H on Se's site in Ge4Se3S (P-1) (an ordered alloy, on the 2i site with 3 Ge neighbours at a mean 2.57 Å, with the pure elements as reservoirs) was studied in r2SCAN+rVV10 with HSE06 band edges (remark: not checked against measurements), where its formation energy with Fermi level in mid gap equals 1.92 eV and its most stable charge with Fermi level in mid gap equals -1 e.

Within harmonic transition-state theory on rev-vdW-DF2, the reaction Nb(CH3)3Cl2* → Nb(CH3)2Cl2* + CH3* on Si-terminated NbSi2(10-12) precovered with 3.3 N(CH3)2 per nm² (1.53 nm² cell) (remark: this method missed its lab check on clean surfaces' barriers; the layer rearranges into a higher form than its reference, and a lower one may exist; the search may have missed a lower arrangement of the layer; may be too fast, as any rise to the separated fragments isn't counted) is found to have a log10 of the forward rate constant in s⁻¹ (200 °C) of 10.8, a log10 of the forward rate constant in s⁻¹ (300 °C) of 11.3, a log10 of the forward rate constant in s⁻¹ (400 °C) of 11.6 and a log10 of the reaction probability per collision from the gas (300 °C, if the layer doesn't block it) of -3.6.

Within HSE, a Be_In center in InAlP2 (P-4m2, no. 115) (chemical potentials referenced to the elemental phases) (remark: not checked against measurements) is found to have a formation energy with Fermi level in mid gap of 0.23 eV, a most stable charge with Fermi level in mid gap of -1 e and a formation energy with Fermi level at valence band top (charge -1) of 1.36 eV.

Within HSE, a Bi_Cd center in cadmoselite (cadmium selenide) is found to have a distance from the Bi atom to its nearest neighbour, Se (charge +1) of 2.78 Å and a displacement of the Bi atom from the lattice site (charge +1) of 0.02 Å.

An Y_Nb center in NbB2 (niobium diboride) (P6/mmm, no. 191) was studied in r²SCAN, where its Bader charge of Y equals 1.52 e, its magnetic moment of Y equals 0 μB, its relaxation volume equals 6.2 Å³, its shortest Y-B distance equals 2.49 Å and its shortest Y-Nb distance equals 3.12 Å.

Within LAK on r2SCAN geometries, an O atom (bonded to 3 Ga at 1.83 to 2.00 Å) in amorphous In-Ga-O with In:Ga = 1:5 (undefected host, quenched structure no. 6) (remark: such values missed their lab check; a learned potential made the glass) is found to have a quadrupole coupling C_Q of ¹⁷O of 5.58 MHz.

Within harmonic transition-state theory on rev-vdW-DF2, the dissociation of adsorbed SiH(CH3)3 into adsorbed Si(CH3)3 and H on Cl-precovered Ir(111) (7.8 Cl atoms per nm²) (surface cell area 1.03 nm²) (remark: this method missed its lab check on clean surfaces' barriers; the search may have missed a lower arrangement of the layer; any barrier to entering the layer is left out; may be too fast, as any rise to the separated fragments isn't counted) is found to have a log10 of the reaction probability per collision from the gas (300 °C, if the layer doesn't block it) of -6.0.

Within r²SCAN, Li on Ga's site next to Zn on Ga's site in wurtzite GaN (P63mc) (net spin 2 μB at charge -1 and 1 μB at charge -2) (remark: the pair isn't bound at some charges; this method missed its lab check) is found to have a transition level above valence band (-1/-2) of 0.62 eV and a transition level below conduction band (-1/-2) of 1.74 eV.